When 2L InSe (parallel, AbbA BccB → AbbA CaaC midpoint) (at -2% biaxial strain, sites lettered from the bottom, anions in capitals) is calculated with optB86b-vdW (remark: not checked against measurements; sensitive to the choice of valence shells), the sliding energy measured from the AbbA BccB registry is 17.49 meV per unit cell and the vertical separation between the closest atomic planes of neighboring layers is 3.179 Å.